Compound; Functional; Remark; Result
P4132 Ta3Al2C(100) on R-3m RbNdS2(0001); r2SCAN+rVV10; -; "minimum atom–atom distance between film and substrate 2.28 Å; dipole-induced potential shift at the interface 3.17 eV"
Au (111) coating on YF₃ (001) (β-YF3 type); r2SCAN+rVV10; this method failed a lab check: a work of adhesion's change between two substrates; "work of separation (WoS) 0.520 J/m^2; interfacial work of adhesion (bounded above by 2γ of the metal) 0.520 J/m^2; Young–Dupré contact angle 125 degrees"